Task: estimate the SG4 result for Al3MnV12 [Pmmm].
Answer: N(E) within ~0.4 eV of EF 1.169 states/eV per atom